Within r²SCAN+rVV10, the (0 0 1) surface plane of tetragonal Cu<sub>2</sub>MgSnTe<sub>4</sub> (I-42m, tetragonal) is found to have an E<sub>vac</sub> − E<sub>CBM</sub> (semilocal DFT) of 4.38 eV and an ionization potential (semilocal DFT) of 4.78 eV.
Within r2SCAN, monoclinic Fe<sub>2</sub>Se<sub>4</sub>V (C2/m, monoclinic) is found to have an energy cost of the most favourable interchange of two atoms of different species of 0.08 eV.
Within HSE06, CuCd2GaTe4 (I-4) is found to have a total magnetic moment per atom of 0.00 μ_B/atom.
Within r2SCAN, hexagonal Fe<sub>3</sub>Ni<sub>13</sub> (P-6m2, hexagonal) is found to have a total magnetic moment per atom of 1.15 μ_B/atom.